Computed values

RbSn2Cl5 (I4/mcm), holes | HSE06+SOC | Seebeck coefficient at 900 K and a carrier concentration of 1e+18 cm⁻³ 762 μV/K | Seebeck coefficient at 900 K and a carrier concentration of 1e+19 cm⁻³ 564 μV/K | Seebeck coefficient at 900 K and a carrier concentration of 1e+20 cm⁻³ 366 μV/K | Seebeck coefficient at 900 K and a carrier concentration of 1e+21 cm⁻³ 167 μV/K
ordered Mg0.5Cd0.25Zn0.25S (I-42m), holes | r²SCAN+SOC | Seebeck coefficient at 900 K and a carrier concentration of 1e+18 cm⁻³ 789 μV/K | Seebeck coefficient at 900 K and a carrier concentration of 1e+19 cm⁻³ 591 μV/K | Seebeck coefficient at 900 K and a carrier concentration of 1e+20 cm⁻³ 393 μV/K | Seebeck coefficient at 900 K and a carrier concentration of 1e+21 cm⁻³ 201 μV/K